Calculated properties

dangling bond on a germanium atom with two Ge and one O nearest neighbors, in the vicinity of the HfO₂/Ge(001) interface, 0.4 Å into the Ge from interface 2, the lower (001) face of Ge against HfO2, total charge +1, reaction: Ge-H + H in a bond of the channel → bare Ge + H2 by r2SCAN (remark: one path at one site in one model; an end point may not be fully relaxed; may include a change elsewhere in the stack; more than one step, with one saddle converged; the path dips below its end; only H's modes are counted, with one too many at the saddle; not checked against measurements) => zero-point correction to the forward barrier (with hydrogen) -0.035 eV, zero-point correction to the forward barrier (with deuterium) -0.024 eV, zero-point correction to the reverse barrier (with hydrogen) -0.030 eV, zero-point correction to the reverse barrier (with deuterium) -0.021 eV, zero-point correction to the reaction energy (with hydrogen) -0.004 eV, zero-point correction to the reaction energy (with deuterium) -0.003 eV
the gas-phase reaction Ir(EtCp)(chd) → Ir(EtCp) + chd, chd: 1,3-cyclohexadiene by RPBE//PBE0-D3(BJ) (remark: not checked against measurements) => reaction enthalpy at 298 K 375.9 kJ/mol
amorphous In-Ga-Zn oxide (In:Ga:Zn = 4:1:1), O atom (bonded to 1 In, 1 Ga and 2 Zn; 3.35 Å from the defect) at an O vacancy (charge 0; the missing O was bonded to 3 In and 1 Zn; nearest metals In at 1.7 Å, In at 2.1 Å, Zn at 2.3 Å, In at 2.4 Å and Zn at 3.3 Å) by LAK on r2SCAN geometries (remark: such values missed their lab check; a learned potential made the glass; it may ionize in a larger cell) => quadrupole coupling C_Q of ¹⁷O 2.16 MHz
bare Ru(0001) surface, HfCl4 adsorbed on a full inhibitor layer of pentanenitrile (bound by BuCN → C5H8N* + ½ H2; 2.5 per nm²), less one molecule per cell,, cell footprint 1.57 nm² by r2SCAN+rVV10 => shortest distance from the molecule's Hf to the surface's Ru 2.78 Å, shortest distance from the molecule's Hf to an inhibitor's N 2.03 Å, height of the precursor's Hf above the undisturbed layer's top heavy atom -0.5 Å, net Bader charge of the adsorbed molecule -0.21 e
NiSi(010) (clean surface, Pnma indexing, b = shortest axis), surface Si atom (bonded to 4 Ni and Si, and to Pt of the adsorbate; 0.2 Å above the adsorbate-free surface's top heavy atom) beside intact adsorbed Pt(MeCp)Me3, adsorption density 0.89 nm⁻² by PBEsol ΔSCF on r2SCAN+rVV10 geometries (remark: its lab check passed, but had no case like this; the thin slab distorts; the surface is metastable, as it has a lower form; partly dissociated, with a bond stretched by over 18%; at best metastable, as a reacted form is lower) => core-level Si 2p3/2 binding energy (from the Fermi level, calibrated to one measured line) 99.10 eV, core-level Si 2p3/2 binding-energy shift (relative to the substrate's own line) -0.67 eV
Ir(111)-(2×2)-O (θ = 1/4, fcc sites), surface Ir atom (bonded to H and 9 Ir, and to B of the adsorbate; 1.1 Å below the adsorbate-free surface's top heavy atom) beside reacted B2H6 (split into B2H4 (on Ir and O) and 2 × H (on Ir)), adsorption density 0.98 nm⁻² by RPBE ΔSCF on r2SCAN+rVV10 geometries (remark: its lab check passed, but had no case like this; other products may be lower) => core-level Ir 4f7/2 binding energy (from the Fermi level, calibrated to one measured line) 60.51 eV, core-level Ir 4f7/2 binding-energy shift (relative to the substrate's own line) -0.30 eV
amorphous oxide of In and Ga in the atomic ratio 3:1, O atom (bonded to 3 In at 2.04 to 2.13 Å), no defects, quench #3 by LAK on r2SCAN geometries (remark: such values missed their lab check; a learned potential made the glass) => quadrupole coupling C_Q of ¹⁷O 5.24 MHz
zinc- and zirconium-codoped wurtzite AlN, with 8.33% and 8.33% of cation sites occupied, respectively, (0001) film, +3% biaxial strain, one Al₄₀Zn₄Zr₄N₄₈ SQS by r2SCAN+rVV10 => mean Born effective charge of Al (perpendicular to c) 2.59 e, mean Born effective charge of Al (along c) 2.80 e, mean Born effective charge of Zn (perpendicular to c) 1.89 e, mean Born effective charge of Zn (along c) 2.04 e, mean Born effective charge of Zr (perpendicular to c) 3.76 e, mean Born effective charge of Zr (along c) 4.53 e